Calculated properties

According to r2SCAN+D3(BJ)-ATM, Ca2LaTaO6 (space group C2/m, no. 12) has a calculated smallest direct gap of 4.170 eV.
At the hybrid DFT (HSE06) level, A15 tungsten (+1% axial strain along [110] at fixed cross-section) (remark: without LO-TO splitting) shows a top optical phonon of 246 cm⁻¹.
According to DFT (LDA), NaIn2GaF6 (space group Fm-3m) has a Poisson's ratio (Hill average) of 0.370, a longitudinal speed of sound in a polycrystal of 4.001 km/s, a transverse speed of sound in a polycrystal of 1.819 km/s and an elastic Debye temperature of 254.3 K.
At the hybrid DFT (HSE06) level, KInO2 (space group P63/mmc, no. 194) shows a calculated smallest direct gap of 3.786 eV.